DFT results

InGaZnO4 (amorphous, low density, 4.75 g/cm³), 12 O atoms (those within 4 Å of the defect) at an O vacancy (charge +2; the missing O was bonded to 3 In and 1 Ga; nearest metals In at 2.4 Å, In at 2.6 Å, Ga at 2.7 Å, In at 3.0 Å and Zn at 3.6 Å) by r²SCAN (remark: not checked against measurements; a learned potential made the glass; the structure isn't a minimum in HSE06; includes a lasting rearrangement of the glass; without the cell's charged background, about 0.2 eV higher per unit of positive charge) → initial-state ⟨E_B(defect) − E_B(no defect)⟩ for the O 1s level of the same atoms 0.23 eV
Si at the Σ3 (112)[1-10] symmetric tilt grain boundary in fcc Rh, substituting for Rh 3.6 Å from the boundary plane, one solute atom per 0.71 nm² by r²SCAN (remark: this method missed its lab check) → E_seg relative to a substitutional site in bulk Rh (negative if bound) -0.03 eV
1,3-dimethylimidazol-2-ylidene adsorbed on hydroxylated monoclinic HfO2(-111), with 2.3 terminal OH and 2.3 bridging OH per nm², adsorbed without dissociation, 0.76/nm² by HSE06-D3//r2SCAN+rVV10 (remark: not checked against measurements) → adsorption energy (negative if bound) -1.86 eV
bare CoSi2(111), ending in a Si-Co-Si trilayer, surface Si atom (bonded to 2 Co and 3 Si, and to F of the adsorbate; level with the adsorbate-free surface's top heavy atom) beside reacted F2 (split into 2 × F (on Si)), coverage 0.91 per nm² by r2SCAN ΔSCF on r2SCAN+rVV10 geometries (remark: its lab check passed, but had no case like this; other products may be lower) → binding energy of the Si 2p3/2 photoemission line (zero at the Fermi level, calibrated using one measured line) 99.82 eV, Si 2p3/2 binding energy shift relative to the substrate peak 0.43 eV, ΔBE_initial(Si 2p3/2) vs. substrate peak 0.39 eV, ΔBE_final(Si 2p3/2) vs. substrate peak 0.04 eV
unsupported 8-cation-layer (110) slab cleaved from ferroelectric o-ZrO2 (Pca21), bulk P along [001], H2O surface density of 5 per 37 Å² on each of the two faces by LDA on r2SCAN+rVV10 geometries (remark: not checked against measurements) → excess energy over the bulk monoclinic (P21/c) polymorph and free H2O molecules at 0 K -419.3 meV per cation, parent bulk phase energy with the monoclinic (P21/c) bulk set to zero 40.1 meV per cation
cubic boron nitride, B self-interstitial (B_i), net charge +3 e by r²SCAN (remark: such values missed their lab check) → initial-state contribution to the N 1s XPS binding-energy shift from the pristine crystal, averaged over 4 atoms 1.5 Å from the defect centre 3.47 eV, initial-state contribution to the N 1s XPS binding-energy shift from the pristine crystal, averaged over 5 atoms 3.0 Å from the defect centre 1.93 eV
IrH(PF3)4 on O/Ir(111) at an O precoverage of 5.0 atoms/nm², surface cell area 1.61 nm² by RPBE//rev-vdW-DF2 (remark: the same calculation in rev-vdW-DF2 missed its lab check on clean surfaces; an adsorbed state may be short-lived) → E_ads − E_ads(clean surface), positive if weaker 0.00 eV
adsorbed SiHOH on Si-terminated tetragonal WSi2(112) by rev-vdW-DF2 (remark: this method missed its lab check) → formation energy (gas-phase references: H2O, SiH4, H2) -1.41 eV
aqueous Si-O bond rupture in the SiF3-OSi(NH2)3 cluster model of Si oxynitride with F⁻ as the etching species, 3 added explicit waters, c(etchant) = 1 mol/L, along the associative path by PBE0-D3(BJ)/SMD//B3LYP-D4 (remark: this method missed its lab check; the change with temperature is unreliable) → log10(k_Eyring/s⁻¹) per bond at 80 °C with 1 mol/L etchant 6.0
(110) surface of MgF2, ligand transfer F* + SiCl2(CH3)2 → Cl* + SiFCl(CH3)2, which hands Cl to a top Mg atom (originally bonded to 5 F), 1.58 nm² surface cell by RPBE//r2SCAN+rVV10 (remark: not checked against measurements; the ligand ends on another atom) → reaction energy ΔE = E(separated products) − E(separated reactants) 0.12 eV, E_des of the gaseous product -0.29 eV
polar orthorhombic (Pca21) HfO2 with V on 12.5% of the cation sites and compensating vacancies on 3.12% of the cation sites, stress-free, one quasi-random Hf27V4O64 cell, single domain, axis 1 the long one and 3 along the polarization as counted from fluorite by LDA (remark: not checked against measurements) → stiffness tensor element c11 287 GPa, stiffness tensor element c22 348 GPa, stiffness tensor element c33 345 GPa, stiffness tensor element c23 122 GPa, stiffness tensor element c13 87 GPa, stiffness tensor element c12 119 GPa
bare Ru(0001), (cyclopentadienyl)tris(dimethylamido)hafnium adsorbed on a full inhibitor layer of acetylacetone (enol) (bound by Hacac → C5H7O2* + ½ H2; 2.5 per nm²), 1.57 nm² cell, gas at 10 Pa by transition-state theory on rev-vdW-DF2//r2SCAN+rVV10 (remark: not checked against measurements; with estimated vibrations) → log10 of the equilibrium fractional coverage by the intact molecule at 250 °C, ignoring reactions -7.8